Calculated properties

Compound; Case; Functional; Remark; Result
bare TiN(100); "reaction [CH3S]* + Mo(CO)6 → [CH3S]Mo(CO)5* + CO at a full inhibitor layer of methanethiol (bound by MeSH → CH3S* + ½ H2; 6.2 per nm²), less one molecule per cell,, 1.78 nm² cell, gas at 10 Pa"; transition-state theory on optB88-vdW//r2SCAN+rVV10; "not checked against measurements; with estimated vibrations"; "log10 of the net rate per site in s⁻¹, ignoring competing reactions (150 °C) -13.6; log10 of the net rate per site in s⁻¹, ignoring competing reactions (250 °C) -11.4; log10 of the net rate per site in s⁻¹, ignoring competing reactions (350 °C) -9.8"
bare W(110) slab; "reaction WF6 → WF5* + F* at a full inhibitor layer of acetic acid (bound by AcOH → C2H3O2* + ½ H2; 7.4 per nm²), less one molecule per cell,, 1.48 nm² periodic slab, gas held at 10 Pa"; transition-state theory on rev-vdW-DF2//r2SCAN+rVV10; "not checked against measurements; from a constrained structure, not a true saddle; the adsorbed precursor is ionized, so this holds only at about one per cell; the inhibitors move aside, over an unknown barrier; the product can fall back, so it assumes a further step that takes 1 s; with estimated vibrations"; "log10 of the net rate per site in s⁻¹, ignoring competing reactions (250 °C) -16.0; log10 of the net rate per site in s⁻¹, ignoring competing reactions (400 °C) -15.1; log10 of the net rate per site in s⁻¹, ignoring competing reactions (550 °C) -14.6"
bare Cu(111) slab; "bis(cyclopentadienyl)nickel adsorbed on a full inhibitor layer of aniline (bound by aniline → C6H6N* + ½ H2; 5.4 per nm²), less one molecule per cell,, simulation cell cross-section 1.48 nm²"; optB88-vdW//r2SCAN+rVV10; not checked against measurements; molecular adsorption energy (negative if bound) -0.73 eV
a-HfO₂ slab with 6.7 surface OH per nm²; "reaction O-H* + Hf(OiPr)4 → O-Hf(OiPr)3* + iPrOH (Hf(OiPr)4 = tetraisopropoxohafnium) at a full inhibitor layer of aniline (bound by aniline + OH* → C6H6N* + H2O; 4.2 per nm²), simulation cell cross-section 1.19 nm²"; ωB97M-V//r2SCAN+rVV10; "not checked against measurements; a surface atom is drawn up, over an unknown barrier; an unconfirmed saddle; one patch of a glass that a learned potential made"; "transition-state energy (relative to the separated reactants) 0.65 eV; shift of the transition-state energy by the inhibitor (inhibited less uninhibited surface, each at its best site) 3.39 eV"
α-cristobalite SiO₂(101) (Si-H coverage 4.9 nm⁻²); reaction Si-H* + RuCp2 → Si-Ru(C5H5)* + CpH (RuCp2 = bis(cyclopentadienyl)ruthenium), simulation cell cross-section 1.63 nm²; optB88-vdW//r2SCAN+rVV10; not checked against measurements; "reaction energy (from the separated reactants to the adsorbed products) 1.48 eV; reaction energy (from the separated reactants to the separated products) 2.21 eV; desorption energy of the gaseous product 0.73 eV"
bare Ru(10-10) slab; reaction MoCl5 → MoCl4* + Cl*, 0.92 nm² periodic slab, gas held at 10 Pa; transition-state theory on r2SCAN+rVV10; "this method missed its lab check on sticking probabilities; r2SCAN+rVV10's magnetism here may be an artefact"; "Arrhenius activation energy of the reaction from the adsorbed state (250 °C) 0.22 eV; log10 of the prefactor of the reaction from the adsorbed state in s⁻¹ (250 °C) 12.9; log10 of the rate constant of the reaction from the adsorbed state in s⁻¹ (250 °C) 10.8; log10 of the reverse rate constant in s⁻¹ (250 °C) 3.2; log10 of the reaction probability per collision (250 °C) 0.0"